## Sb1 Se3 Y1 [P2_1/m], point defect Sb_Se, Wyck. 2e, frac. coords 0.42 0.25 0.34, defect's lowest-energy growth limit
r²SCAN+rVV10 with HSE06 band edges results
formation energy with Fermi level in mid gap: 1.08 eV